Computed values

Compound & Case & Method & Remark & Distortion energy of the surface on adsorption [eV] & E(adsorbate in adsorbed geometry) − E(relaxed free adsorbate) [eV] & Interaction energy of the deformed adsorbate and surface [eV] & non-local van der Waals contribution to the adsorption energy [eV] & Zero-point vibrational energy difference upon adsorption [eV] & Highest harmonic wavenumber of the adsorbate [cm^-1] \\
\hline
NF$_3$ on GaN(0001), top Ga atoms three-quarters OH-terminated and one-quarter H$_2$O-terminated & coverage 0.95 per nm², intact & r2SCAN+rVV10 & the slab has an unscreened polarization field; the surface is metastable, as it has a lower form; at best metastable, as a reacted form is lower in r2SCAN+rVV10 & 0.00 & 0.00 & -0.23 & -0.14 & 0.02 & 1050 \\